[PBE] tetragonal PbTiO2Se (space group P4/mmm, #123), using the PbTiO2S cell parameters: average nearest-neighbor distance ⟨dNN⟩ = 2.251 Å, mean Se-site bond distance (CN = 6) = 2.703 Å
[PBE] NbSTe, two-dimensional (2D) nanosheet: average nearest-neighbor distance ⟨dNN⟩ = 2.574 Å, separation of the outermost nuclei along the surface normal = 3.963 Å, cell parameter a = 3.457 Å, cell length b = 18.36 Å, mean Nb-site bond distance (CN = 6) = 2.656 Å
[PBE] rhombohedral TiTaCAl (space group R3m, #160), +3% strain along [11-20], no Poisson relaxation: average nearest-neighbor distance ⟨dNN⟩ = 2.325 Å, shortest bond length from C to its first coordination sphere = 2.108 Å, distance from C to its farthest first-shell neighbor = 2.203 Å
[PBE] rhombohedral BST50 (space group R3m, #160), (0001) plane strained biaxially by -2.4%, remaining dimensions unchanged: average nearest-neighbor distance ⟨dNN⟩ = 2.065 Å, shortest bond length from Ti to its first coordination sphere = 1.895 Å, distance from Ti to its farthest first-shell neighbor = 1.896 Å
[r2SCAN] monoclinic Ti3TaNb2C6 (space group P2/m, #10), [100], [001] shear strain component = +3%: average nearest-neighbor distance ⟨dNN⟩ = 2.179 Å, shortest bond length from Ti to its first coordination sphere = 2.169 Å, distance from Ti to its farthest first-shell neighbor = 2.249 Å
[PBEsol] rhombohedral MgBi2TiO6 (space group R-3, #148), (0001) plane strained biaxially by +3%, remaining dimensions unchanged: average nearest-neighbor distance ⟨dNN⟩ = 2.080 Å, shortest bond length from Ti to its first coordination sphere = 1.985 Å, distance from Ti to its farthest first-shell neighbor = 1.985 Å
[PBEsol] SiGe (space group P3m1), +3.6% biaxial strain in the (0001) plane, other dimensions held: average nearest-neighbor distance ⟨dNN⟩ = 2.433 Å, shortest bond length from Si to its first coordination sphere = 2.426 Å, distance from Si to its farthest first-shell neighbor = 2.475 Å
[PBE] monoclinic SnGe3Si2N8 (space group Pm, #6), [001], [010] shear strain component = +1.5%: average nearest-neighbor distance ⟨dNN⟩ = 1.802 Å, shortest bond length from N to its first coordination sphere = 1.702 Å, distance from N to its farthest first-shell neighbor = 2.033 Å